Computed values

| formula | space group | system | functional | result |
|---|---|---|---|---|
| TaNb3C4 (tantalum niobium carbide) | #221 | - | PBEsol | a 4.447 Å |
| Ti4AlN3 (titanium aluminum nitride) | #194 | Cd_Ti defect (3-fold site), with 3.12% cadmium | r2SCAN | a 2.984 Å; unit cell dimension c 23.55 Å; doped-site bond distance d_avg, averaged over the 3 nearest neighbours 2.511 Å; atomic volume change ΔΩ/Ω0 0.865 % |
| SrLaRh5As2 (strontium lanthanum rhodium arsenide) | #123 | - | PBEsol | a 4.184 Å; unit cell dimension c 9.198 Å |
| AuAgF6 (gold silver fluoride) | #149 | - | r2SCAN | a 5.135 Å; unit cell dimension c 5.142 Å |
| intermetallic Zr6FeNi | #69 | - | PBEsol | a 6.399 Å; lattice constant b 6.397 Å; unit cell dimension c 14.69 Å; mass density 7.311 g/cc; mean nearest-neighbour distance 2.828 Å; average distance from Zr to its 4 nearest neighbors 2.858 Å |
| CsLi2H3O3 | P21/m | Rb substituting for Cs, 1 in 4 | HSE06 | a 6.355 Å; lattice constant b 5.269 Å; unit cell dimension c 6.380 Å; doped-site bond distance d_avg, averaged over the 28 nearest neighbours 3.261 Å; atomic volume change ΔΩ/Ω0 -2.934 % |
| B2 RuTi | - | Nb_Ru defect, substitution level 1/16 | r2SCAN | a 3.076 Å; doped-site bond distance d_avg, averaged over the 8 nearest neighbours 2.679 Å; atomic volume change ΔΩ/Ω0 0.888 % |
| Al3InP3As | #8 | - | HSE06 | a 13.21 Å; lattice constant b 3.978 Å; unit cell dimension c 6.892 Å; mass density 3.386 g/cc; mean nearest-neighbour distance 2.395 Å; β angle of the conventional unit cell 100.0 deg |
| Ti3Nb3C2N4 | Pm | - | PBEsol | a 4.324 Å; lattice constant b 4.318 Å; unit cell dimension c 6.853 Å |
| intermetallic Sr3Mg3Ga8 | #12 | - | r2SCAN | a 14.52 Å; lattice constant b 10.02 Å; unit cell dimension c 4.473 Å |
| cubic Gd2O3 | - | In_Gd defect (site 1 of 2), substitution level 1/16 | PBEsol | a 10.69 Å; doped-site bond distance d_avg, averaged over the 6 nearest neighbours 2.229 Å; atomic volume change ΔΩ/Ω0 -0.874 % |
| Hf4C2SbAs | #187 | Zr_Hf defect (site 1 of 2), substitution level 1/16 | r2SCAN | a 3.422 Å; unit cell dimension c 13.10 Å; doped-site bond distance d_avg, averaged over the 3 nearest neighbours 2.361 Å; atomic volume change ΔΩ/Ω0 0.245 % |
| Hf2VS6 (hafnium vanadium sulfide) | #148 | - | r2SCAN+D3(BJ) | a 6.109 Å; unit cell dimension c 17.33 Å; mass density 5.339 g/cc; mean nearest-neighbour distance 2.438 Å; mean interlayer spacing ⟨d⟩ 5.777 Å |
| Pd7Te (palladium telluride) | #225 | Pt_Pd defect (next to 10 Pd and 2 Te), with 14.3% platinum | r2SCAN | a 7.955 Å; doped-site bond distance d_avg, averaged over the 12 nearest neighbours 2.813 Å; atomic volume change ΔΩ/Ω0 0.309 % |
| Mg3Ga2SnO8 (magnesium gallium tin oxide) | #8 | Al_Mg defect (site 1 of 3), substitution level 1/6 | r2SCAN | a 17.05 Å; lattice constant b 3.272 Å; unit cell dimension c 5.639 Å; doped-site bond distance d_avg, averaged over the 4 nearest neighbours 1.797 Å; atomic volume change ΔΩ/Ω0 0.228 % |
| La2CoCuC (lanthanum cobalt copper carbide) | #123 | - | PBEsol | a 5.229 Å; unit cell dimension c 3.586 Å |